Compound  Case  Theory  Remark  Result
fluorinated monoclinic HfO₂(1̄11) surface at a F coverage of 18.3 nm⁻²  reaction HfBr3* + F* + SiBr4(g) → HfBr4* + SiFBr3(g) at a top Hf atom (originally bonded to 6 F; already out on the surface, 6.3 Å from its lattice site), restructured surface, 1.31 nm² supercell  HSE06-D3(BJ)//r2SCAN+rVV10  not checked against measurements; a state may be metastable; the surface has many rebuilt forms, and lower ones may exist; the surface is metastable, as it has a lower form  reaction energy of the ligand's uptake -0.07 eV
F-covered amorphous SiO₂ (4.1 F atoms/nm²)  ligand transfer F* + AlCl2(CH3) → Cl* + AlFCl(CH3), which hands Cl to a top Si atom (originally bonded to 3 O and 1 F), 1.45 nm² supercell  ωB97M-V//r2SCAN+rVV10 with a CCSD(T) cluster correction  r2SCAN+rVV10 missed its lab check on barriers; a higher saddle may lie on the way; one patch of a glass that a learned potential made; the surface is metastable, as it has a lower form  activation barrier (from the adsorbed state) 1.13 eV; transition-state energy (relative to the separated reactants) 0.32 eV; reverse barrier (from the adsorbed products) 1.03 eV; overall barrier (largest rise from any state to a later one, desorption included) 1.15 eV
vapor-phase reaction of the acetylacetonate complex Cu(acac) with CH₃OH yielding CuH(CH₃O)(acac)  acac: acetylacetonate  transition-state theory with Eckart tunneling on ωB97M-V//ωB97X-D3(BJ)  this method missed its lab check on rates; may be far slower at low pressure  log10 of the rate constant in cm³ molecule⁻¹ s⁻¹ (100 °C, high-pressure limit) -31.1; log10 of the rate constant in cm³ molecule⁻¹ s⁻¹ (200 °C, high-pressure limit) -27.7; log10 of the rate constant in cm³ molecule⁻¹ s⁻¹ (300 °C, high-pressure limit) -25.4; log10 of the rate constant in cm³ molecule⁻¹ s⁻¹ (400 °C, high-pressure limit) -23.8
interstitial O near the interface of SiO₂ with GaN of either polarity  0.2 Å into the GaN from interface 1, the Ga face, (0001), of GaN against SiO2, bonded to 4 Ga at charge +2, bonded to 3 Ga at charge -2  HSE06  one site in one model; its depth differs with its charge  net spin moment (charge state -1) 1 μB; length of the O atom's shortest bond, to Ga (charge state -1) 1.794 Å; intrinsic atomic orbital (IAO) charge of the O atom (charge state -1) -0.74 e; largest Hirshfeld spin of one atom, on N (charge state -1) 0.77 μB
interstitial H near the interface of HfO₂/SiO₂ on Si(110)  1.2 Å into the Si from interface 1, the upper (110) face of Si against SiO2, bonded to 1 O at charge +1, bonded to 1 Si at charge -1  r2SCAN  one site in one model; a metastable level in HSE06; its depth differs with its charge; the same calculation in HSE06 missed its lab check  transition level above valence band of Si (+1/0) 0.52 eV; transition level above valence band of Si (0/-1) 0.55 eV
amorphous gallium-zinc oxide (2:1 Ga:Zn)  O atom (bonded to 1 Ga and 2 Zn; 2.66 Å from the defect) at an O vacancy holding one H (charge +1; as H on metal; the missing O was bonded to 2 Ga and 1 Zn; nearest metals Ga at 1.6 Å, Zn at 2.4 Å, Ga at 2.4 Å, Ga at 3.1 Å and Ga at 3.1 Å)  LAK on r2SCAN geometries  such values missed their lab check; a learned potential made the glass  quadrupole coupling C_Q of ¹⁷O 4.03 MHz
strontium-doped ZrO₂, antipolar orthorhombic phase (Pbca), 6.25% of cation sites doped, 3.12% of oxygen sites vacant as compensation  on a (001) polar-phase template at 0% epitaxial strain, in its own energetically favored orientation, one Zr₃₀Sr₂O₆₂ quasirandom configuration  r2SCAN+rVV10  not checked against measurements  computed band gap (counting any defect levels) 4.2 eV
amorphous indium-gallium oxide (3:1 In:Ga)  O atom (bonded to 1 In and 2 Ga; 2.88 Å from the defect) at an O vacancy (charge +2; the missing O was bonded to 2 In and 1 Ga; nearest metals Ga at 2.3 Å, In at 2.5 Å, In at 2.5 Å, Ga at 2.6 Å and In at 2.9 Å)  r2SCAN  not checked against measurements; a learned potential made the glass; without the cell's charged background, about 0.2 eV higher per unit of positive charge; with the core hole its sign may differ  initial-state O 1s binding-energy shift (relative to its element's mean in the defect-free film) 0.12 eV; initial-state O 1s binding-energy shift (relative to the same atom without the defect) -0.29 eV
interstitial O atom in the vicinity of the a-Al₂O₃/a-InGaZnO₄ interface  1.5 Å into the amorphous InGaZnO4 from interface 2, bonded to 1 In + 2 O at charge +2, bonded to 1 Al + 1 Ga + 1 In + 1 Zn at charge -2, Fermi level at the VBM of amorphous InGaZnO4, against O2 molecules  r2SCAN  one site in one model; includes a wider rearrangement of the stack; not converged with the cell's size; its depth differs with its charge; not checked against measurements  formation energy (charge -2) 2.09 eV
non-crystalline In–Ga–Zn oxide with [In]:[Ga]:[Zn] = 1:3:2  O atom (bonded to 2 In and 2 Ga; 2.97 Å from the defect) (the lower in shift of 2 such) at interstitial H (charge -1; as a hydroxyl; nearest metals Zn at 2.7 Å, Ga at 2.7 Å, Ga at 2.9 Å, In at 2.9 Å and Ga at 3.2 Å)  r2SCAN  not checked against measurements; a learned potential made the glass; metals trap two of the electrons, and in HSE06 such forms are almost never as stable as charge +1; without the cell's charged background, about 0.2 eV higher per unit of positive charge; with the core hole its sign may differ  initial-state O 1s binding-energy shift (relative to its element's mean in the defect-free film) 0.44 eV; initial-state O 1s binding-energy shift (relative to the same atom without the defect) -0.03 eV
zinc-blende ZnTe  point defect Auᵢ  DD-RSH-CAM  a lower state may be missing; this method missed its lab check  highest stable charge 1 e; lowest stable charge -1 e
gas-phase protolysis Rh(MeCp)(chd) + HI → Rh(chd)I + MeCpH  MeCpH: 1-methylcyclopentadiene, chd: 1,3-cyclohexadiene  ωB97X-D3(BJ)  -  Rh-I distance (new bond in the first product) 2.54 Å; Rh-I Mayer bond order (new bond in the first product) 0.95; Hirshfeld charge on the Rh in the first product 0.26 e; H-C distance (new bond in the second product) 1.11 Å; H-C Mayer bond order (new bond in the second product) 0.92
slab model of the tetragonal ZrO₂ (001) surface (P42/nmc, free-standing, 4 cation layers)  hkl in the 3.6 × 3.6 × 5.2 Å cell setting, 2 H₂O/26 Å² adsorbed on each face  PBEsol on r2SCAN+rVV10 geometries  not checked against measurements; it may have no barrier to the lower form; only metastable  energy relative to the bulk monoclinic (P21/c) phase and free H2O at 0 K 56.0 meV per cation
gaseous IrCl(NH2)  name: amidochloroiridium  binary-encounter-Bethe (BEB) theory on G0W0 levels//ωB97X-D3(BJ)  not checked against measurements; a ground state's spin is unsure  total electron-impact ionization cross section at 10 eV 0.279 Å²; total electron-impact ionization cross section at 12 eV 1.15 Å²; total electron-impact ionization cross section at 15 eV 3.20 Å²; total electron-impact ionization cross section at 20 eV 6.21 Å²; total electron-impact ionization cross section at 30 eV 10.1 Å²; total electron-impact ionization cross section at 50 eV 12.9 Å²
non-crystalline In–Ga–Zn oxide with [In]:[Ga]:[Zn] = 3:1:2  Zn atom (bonded to 4 O; 3.00 Å from the defect) at an O vacancy with one H 4.0 Å away (charge -1; as H on metal; the missing O was bonded to 2 In and 2 Zn; the metals nearest to the vacant site are In at 1.3 Å, In at 1.7 Å, In at 2.8 Å, Zn at 3.8 Å and Ga at 3.8 Å)  LAK on r2SCAN geometries  such values missed their lab check; a learned potential made the glass; metals trap two of the electrons, and in HSE06 such forms are almost never as stable as charge +1  quadrupole coupling C_Q of ⁶⁷Zn -10.5 MHz
bare β-Si₃N₄ (0001) surface  surface Si atom (bonded to 3 N, and to N of the adsorbate; 0.3 Å below the adsorbate-free surface's top heavy atom) beside intact adsorbed N2H4, adsorbed at an areal density of 0.67/nm²  r2SCAN ΔSCF on r2SCAN+rVV10 geometries  its lab check passed, but had no case like this; the surface is metastable, as it has a lower form  core-level Si 2p3/2 binding energy (from the vacuum level of the adsorbate-free surface, calibrated to one measured line) 106.82 eV; core-level Si 2p3/2 binding-energy shift (relative to the substrate's own line) 0.01 eV; initial-state part of the Si 2p3/2 shift (relative to the substrate's own line) -0.07 eV; final-state (screening) part of the Si 2p3/2 shift (relative to the substrate's own line) 0.08 eV